{"compound": "monoclinic Cs2RbCa2VMo2O12", "space_group": "C2/c", "system": "temperature: 300", "method": "HSE06 hybrid DFT", "lattice thermal conductivity (LTC) along the highest-LTC direction, HSE06-BTE, 300 K [W m⁻¹ K⁻¹]": 0.86, "isotropic average of κ_l at 300 K in the absence of isotopic disorder (HSE06 Boltzmann transport calculation) [W m⁻¹ K⁻¹]": 0.70, "fractional four-phonon scattering rate Γ_4/Γ_tot of heat-carrying phonons at 300 K from the HSE06 Boltzmann transport equation (BTE) [%]": 30.5, "phonon mean-free-path at a normalised accumulated thermal conductivity of 0.5 at 300 K (Peierls–Boltzmann equation, HSE06) [nm]": 2.5, "lattice thermal conductivity κ_a at 300 K (Boltzmann transport, HSE06 hybrid functional) [W m⁻¹ K⁻¹]": 0.75, "κ_L along b at 300 K (BTE, HSE06) [W m⁻¹ K⁻¹]": 0.56}
{"compound": "tetragonal BeSiN2", "space_group": "P-42c", "method": "r2SCAN+rVV10", "heat of formation [eV per atom]": -1.45}